Crystal  System  Functional  Remark  NQCC C_Q for ¹⁷O [MHz]  Asymmetry parameter of the nuclear quadrupole interaction
non-crystalline InGaZnO4  O atom (bonded to 1 In, 1 Ga and 2 Zn; 2.68 Å from the defect) at interstitial H (charge -1; as H on metal; nearest metals Ga at 1.7 Å, Zn at 1.7 Å, Zn at 2.8 Å, Ga at 3.1 Å and Zn at 3.2 Å)  r2SCAN  such values missed their lab check; a learned potential made the glass; usually not the lowest form at this charge  -1.91  0.58